Calculated properties

Crystal, Space group, Case, Functional, Remark, Distance from P to As (the 3rd nearest As) [Å], Stretching force constant between P and As (the 3rd nearest As) [eV/Å²], Distance from P to B (the 4th nearest B) [Å], Stretching force constant between P and B (the 4th nearest B) [eV/Å²]
cubic BAs, F-43m, "interstitial P atom (P_i), net charge +1 e", HSE06, "from a small supercell, whose images affect the defect strongly", 2.70, 4.5, 2.74, 0.3